Simulation summary

Ti8MoGa2 (Immm, orthorhombic) by r²SCAN → product of resistivity and electron mean free path along the least favourable axis 86.4 ×10⁻¹⁶ Ω m²
Sc3AuAl2 (P4/mmm, tetragonal) by r²SCAN → product of resistivity and electron mean free path along the least favourable axis 29.4 ×10⁻¹⁶ Ω m²
BiInSe2 (R-3m, rhombohedral) by r²SCAN+rVV10 → product of resistivity and electron mean free path along the least favourable axis 450 ×10⁻¹⁶ Ω m²
Mg8Ag6Zn (R-3, rhombohedral) by r²SCAN → product of resistivity and electron mean free path along the least favourable axis 11.6 ×10⁻¹⁶ Ω m²
Sc4AuC3 (P63/mmc, hexagonal) by r²SCAN → product of resistivity and electron mean free path along the least favourable axis 109 ×10⁻¹⁶ Ω m²
CaPt2Si (Pnma, orthorhombic) by r²SCAN → product of resistivity and electron mean free path along the least favourable axis 28.5 ×10⁻¹⁶ Ω m²
Pd15PtZn4 (P4/mmm, tetragonal) by r²SCAN → product of resistivity and electron mean free path along the least favourable axis 10.2 ×10⁻¹⁶ Ω m²
InGa3 (Cmcm, orthorhombic) by r²SCAN → product of resistivity and electron mean free path along the least favourable axis 12.9 ×10⁻¹⁶ Ω m²
Ba2Ag6AuZn (C2/m, monoclinic) by r²SCAN → product of resistivity and electron mean free path along the least favourable axis 43.2 ×10⁻¹⁶ Ω m²
RhPt6In (C2/m) by r²SCAN → product of resistivity and electron mean free path along the least favourable axis 13.6 ×10⁻¹⁶ Ω m², spin polarization of the current 18 %
Ti6MnFe (I4/mmm, tetragonal) by r²SCAN → product of resistivity and electron mean free path along the least favourable axis 33.5 ×10⁻¹⁶ Ω m²
ScTi2W (P4/mmm) by r²SCAN → product of resistivity and electron mean free path along the least favourable axis 17.0 ×10⁻¹⁶ Ω m², spin polarization of the current 38 %